First-principles data

We ran HSE06 on triclinic Y7AuO12 (P1, #1) (near pair) and found that its closest separation of the Au atom pair is 3.872 Å.